Computed values

1. trigonal InScSe$_2$ (P-3m1): SCAN enthalpy of formation -1.30 eV atom⁻¹
2. trigonal Al$_2$C$_2$NbZr$_3$ (P-3m1), ordered P-3m1 structure with 17% unlike-atom pairs: MS0 (remark: doubtful: it includes the strain energy of another functional's geometry) enthalpy of formation -0.67 eV atom⁻¹
3. cubic LaO$_6$Sn$_2$Ta (Fm-3m): SCAN enthalpy of formation -2.23 eV atom⁻¹
4. tetragonal BrCa$_2$CoO$_3$ (P4/nmm): HSE06+D3(BJ) enthalpy of formation -2.36 eV atom⁻¹
5. monoclinic ordered Cs$_{0.5}$K$_{0.5}$IO$_3$ (Pm): PBEsol enthalpy of formation -1.11 eV atom⁻¹
6. tetragonal Al$_2$IrMn$_2$PtRh$_2$ (P-4m2): AM05 enthalpy of formation -0.63 eV atom⁻¹
7. rhombohedral ordered Cd$_{0.6}$Mg$_{0.4}$Te (R3m): WC enthalpy of formation -0.52 eV atom⁻¹
8. Pb3SnSe2Te2 (P4mm): PET-OMat-S (machine-learned potential) enthalpy of formation -0.43 eV atom⁻¹
9. tetragonal ordered Cd$_{0.5}$Hg$_{0.5}$SnS$_2$ (I-42m): HSE06 (remark: doubtful: it includes the strain energy of another functional's geometry) enthalpy of formation -0.23 eV atom⁻¹
10. monoclinic Mo$_2$S$_8$Zr (C2/m): r2SCAN+D3(BJ) enthalpy of formation -0.70 eV atom⁻¹
11. rhombohedral CdGa$_4$SSb$_4$ (R3m): MACE-MPA-0 (machine-learned potential) enthalpy of formation -0.25 eV atom⁻¹
12. tetragonal Al$_2$CrNiRh$_4$ (P4/mmm): BEEF-vdW enthalpy of formation -0.54 eV atom⁻¹
13. orthorhombic BaMgS$_2$ (Pmmn): HSE06 enthalpy of formation -1.91 eV atom⁻¹
14. ZrTi3Si3Ge (Pm): vdW-DF-cx enthalpy of formation -0.80 eV atom⁻¹
15. rhombohedral Fe$_4$Hf$_3$In (R-3m): rVV10 enthalpy of formation -0.19 eV atom⁻¹
16. orthorhombic OPb$_2$S (Pmma): MACE-MPA-0 (machine-learned potential) enthalpy of formation -0.67 eV atom⁻¹